Simulation summary

Formula; Case; Theory; Remark; Adsorption energy of the intact molecule, negative when bound [eV]
OH-terminated hexagonal La₂O₃(0001) at a coverage of 10.0 OH nm⁻²; "HfCl4 adsorbed on a full inhibitor layer of butanethiol (bound by BuSH + OH* → C4H9S* + H2O; 5.8 per nm²), lateral cell area: 1.20 nm²"; rev-vdW-DF2//r²SCAN+rVV10; "not checked against measurements; the slab has a lower form; the surface has many forms, and lower ones may exist"; -0.31
amorphous InGaZnO₄ with 6.9×10¹⁴ OH/cm²; tricarbonyl(2,3-dimethylbutadiene)ruthenium adsorbed, lateral cell area: 1.16 nm²; rev-vdW-DF2//r²SCAN+rVV10; "not checked against measurements; one patch of a glass that a learned potential made; the slab has a lower form"; -0.73
clean Mo(110); "MoO2Cl2 adsorbed on a full inhibitor layer of (dimethylamino)dimethyl(octyl)silane (bound by SiMe2(nOct)(NMe2) → SiC12H28N* + ½ H2; 2.6 per nm²), lateral cell area: 1.54 nm²"; rev-vdW-DF2//r²SCAN+rVV10; "not checked against measurements; the adsorbed precursor is ionized, so this holds only at about one per cell"; -1.14
clean W(110); "MoCl5 adsorbed on a full inhibitor layer of (3-aminopropyl)triethoxysilane (bound by APTES → SiC7H18NO2* + C2H5O*; 1.3 per nm²), less one molecule per cell,, lateral cell area: 1.48 nm²"; r²SCAN+rVV10; not checked against measurements; -7.13
clean Ru(0001); "bis(ethylcyclopentadienyl)ruthenium adsorbed on a full inhibitor layer of p-toluidine (bound by toluidine → C7H8N* + ½ H2; 1.9 per nm²), less one molecule per cell,, lateral cell area: 1.57 nm²"; rev-vdW-DF2//r²SCAN+rVV10; not checked against measurements; -1.95
non-crystalline Si₃N₄ with 4.3 surface NH₂ and 4.3 surface NH per square nanometer; "tricarbonyl(trimethylenemethane)ruthenium adsorbed on a full inhibitor layer of pivalic acid (bound by tBuCOOH + NH2* → C5H9O2* + NH3; 3.4 per nm²), lateral cell area: 1.16 nm²"; optB88-vdW//r²SCAN+rVV10; "not checked against measurements; one patch of a glass that a learned potential made; the slab has a lower form"; -0.58
methylated a-SiO₂ (SiOCH model) with 2.8 Si-CH₃ and 1.4 OH per nm²; bis(N,N'-diisopropylacetamidinato)cobalt adsorbed, lateral cell area: 1.45 nm²; HSE06-D3(BJ)//r²SCAN+rVV10; "not checked against measurements; one patch of a glass that a learned potential made; the slab may have a lower form"; -1.20
pristine TiN(100); "H2 adsorbed on a full inhibitor layer of trimethoxy(phenyl)silane (bound by SiPh(OMe)3 → SiC8H11O2* + CH3O*; 1.1 per nm²), lateral cell area: 1.78 nm²"; optB88-vdW//r²SCAN+rVV10; r2SCAN+rVV10 missed its lab check on layers' densities and losses; -0.15
clean Ir(111); "tetrakis(dimethylamido)hafnium adsorbed on a full inhibitor layer of aniline (bound by aniline → aniline*; 1.3 per nm²), lateral cell area: 1.59 nm²"; r²SCAN+rVV10; not checked against measurements; -1.36
amorphous HfO₂ with 6.7×10¹⁴ OH/cm²; "Hf(NO3)4 adsorbed on a full inhibitor layer of bis(dimethylamino)dimethylsilane (bound by SiMe2(NMe2)2 + H* → SiC4H12N* + C2H7N; 1.7 per nm²), lateral cell area: 1.19 nm²"; rev-vdW-DF2//r²SCAN+rVV10; "not checked against measurements; one patch of a glass that a learned potential made"; -0.46
clean, unfunctionalized surface of amorphous Al₂O₃; tricarbonyl(2,3-dimethylbutadiene)ruthenium adsorbed, lateral cell area: 1.11 nm²; ωB97M-V//r²SCAN+rVV10; "not checked against measurements; one patch of a glass that a learned potential made"; -1.15
pristine TiC(100); "tetrakis(dimethylamido)hafnium adsorbed on a full inhibitor layer of butanethiol (bound by BuSH → C4H9S* + H*; 2.5 per nm²), less one molecule per cell,, lateral cell area: 1.21 nm²"; rev-vdW-DF2//r²SCAN+rVV10; "not checked against measurements; crowded by its periodic images"; -1.71